Calculations on SiH3(NMe2) adsorbed on Ru(0001), with a quarter layer of O in hcp hollows (2×2) (molecular adsorption, coverage 0.99 nm⁻²) with r2SCAN+rVV10 (remark: at best metastable, as a reacted form is lower in r2SCAN+rVV10) yield a shortest interfacial N-Ru bond, adsorbate N to substrate Ru of 2.40 Å, a largest Δr(Si–N) upon adsorption of 0.086 Å and a largest Δr(C–N) upon adsorption of 0.039 Å.